Calculated properties

## amorphous InGaZnO4 of low density (5.53 g/cm³), Zn atom (bonded to 4 O; 2.50 Å from the defect) at interstitial H (charge -1; as a hydroxyl; nearest metals Zn at 2.5 Å, Zn at 2.5 Å, In at 2.6 Å, Ga at 2.7 Å and Ga at 2.9 Å)
LAK on r²SCAN geometries results
remark: such values missed their lab check; a learned potential made the glass; metals trap two of the electrons, and in HSE06 such forms are almost never as stable as charge +1
quadrupole coupling C_Q of ⁶⁷Zn: -14.8 MHz